Calculated properties

Lutetium substituting for hafnium neighboring titanium substituting for hafnium in monoclinic HfO₂ (spin-3/2 center with charge +2 and roughly C1 symmetry) was studied in DD-PBE0 on HSE06 geometries, where its total net spin on hafnium atoms equals -0.08 electrons, its total net spin on lutetium atoms equals 0.00 electrons, its total net spin on oxygen atoms equals 3.14 electrons and its total net spin on titanium atoms equals -0.06 electrons.
Within PBEsol on HSE06 geometries, silicon substituting for hafnium neighboring tungsten substituting for hafnium in ordered Hf₀.₅Zr₀.₅O₂ (Pc) (polar orthorhombic phase, Hf and Zr on alternating (001) planes, 0 charge state, spin S = 1, ≈C1 symmetry) is found to have a total net spin on hafnium atoms of 0.05 electrons, a total net spin on oxygen atoms of 0.47 electrons, a total net spin on silicon atoms of 0.00 electrons, a total net spin on tungsten atoms of 1.34 electrons and a total net spin on zirconium atoms of 0.14 electrons.
Within HSE06, hafnium substituting for zirconium neighboring interstitial oxygen in monoclinic ZrO₂ (P2₁/c) (spin-1/2 center with charge +1 and roughly C1 symmetry) (remark: this charge is never the stable one) is found to have a total net spin on hafnium atoms of 0.00 electrons, a total net spin on oxygen atoms of 1.03 electrons and a total net spin on zirconium atoms of -0.03 electrons.